Simulation summary

A neutral Cu interstitial in CuP2 (P21/c) (24-atom cell, P-rich) was studied in PET-OMat-S (machine-learned potential), where its E_form equals 1.71 eV.
A neutral Se vacancy defect (Vac_Se) in monoclinic Cd3SeTe2 (#5) (vs. pure elements, 24 atoms/cell) was studied in DFT-r2SCAN (remark: doubtful: it includes the strain energy of another functional's geometry), where its E_form equals 2.33 eV.